{"formula": "Ba3Sr3PbSnO2", "sg": "P-4m2", "xc": "LDA (VWN)", "theoretical band-gap energy [eV]": 0.00}
{"formula": "GeBi2Te4", "sg": "R3m", "case": "sheet, number of layers: 1", "xc": "hybrid DFT (HSE06)", "theoretical band-gap energy [eV]": 0.64, "lab value": "bulk GeBi2Te4 (R-3m): band gap 0.2 eV (0 K)"}